Calculated properties

Formula  Symmetry  Case  Theory  Remark  Result
hexagonal La2O3  P-3m1  Zr on La's site next to a vacancy of O, charge +1, on the O site with 6 La at 2.73 Å, atom: Zr with 5 O at 2.05 to 2.23 Å, part of the defect  HSE06 ΔSCF on r2SCAN geometries  such values missed their lab check, which had only other elements; less sure, as charge may have moved towards the hole  Zr 3d core-level binding energy shift relative to substitutional Zr on the La site in charge state +1 -0.99 eV
bilayer of a-Hf0.5Zr0.5O2 on top of a-SiO2  -  Zr atom (bonded to 6 O at 2.03 to 2.63 Å; 4.4 Å from the defect's centre; 6.0 Å into the amorphous Hf0.5Zr0.5O2 from the interface) at interstitial H (charge +1; 4.6 Å into the amorphous Hf0.5Zr0.5O2 from the interface) in a stack  HSE06 ΔSCF  atoms' shifts narrowly missed their lab check; one small model of the interface  ΔE_B(Zr 3d) relative to the same atom in the defect-free system 0.21 eV